crystal	space group	method	result
tetragonal TiPd12Sn3	P4/mmm, #123	r²SCAN	EFG V_zz (Ti) 0.62 ×10²¹ V/m²; η_Q(Ti) 0.00; Ti NQCC (absolute value) 3.68 MHz; highest ν_NQR(Ti) 0.788 MHz
LaRuZn2	C2/c	r²SCAN	L* 80; a* value 0.00; colour coordinate b* 3; C* (CIELAB color) 3
CaPt2Al9	I41/amd	r²SCAN	computed E_gap 0.00 eV
hexagonal Ti2GeN	P63/mmc, #194	r²SCAN	3d-projected local density of states at the Fermi level per eV per titanium atom 0.81; 4s-projected local density of states at the Fermi level per eV per germanium atom 0.031; 4p-projected local density of states at the Fermi level per eV per germanium atom 0.21; 2p-projected local density of states at the Fermi level per eV per nitrogen atom 0.063
C15 ErPt2	-	r²SCAN	spectral reflectance R(λ) at 450 nm 65 %; spectral reflectance R(λ) at 550 nm 62 %; spectral reflectance R(λ) at 633 nm 49 %; spectral reflectance R(λ) at 650 nm 47 %
CePd6Bi	P4/mmm	r²SCAN	electronic DOS at the Fermi energy 0.48 per eV per atom
monoclinic Pd5Au5In2	C2/m, #12	r²SCAN	average atomic basin volume of palladium from Bader analysis 16.1 Å³; average atomic basin volume of gold from Bader analysis 18.1 Å³; average atomic basin volume of indium from Bader analysis 14.6 Å³
tetragonal Ni5ZnGa4	P4/mmm, #123	r²SCAN	plasma frequency ω_p 6.33 eV; RMS Fermi velocity 6.38 ×10⁵ m/s; interconnect figure of merit ρλ 8.03 ×10⁻¹⁶ Ω m²; minimum plasma frequency 5.98 eV; maximum Drude plasma frequency 6.50 eV; ρλ along the most favorable axis 7.51 ×10⁻¹⁶ Ω m²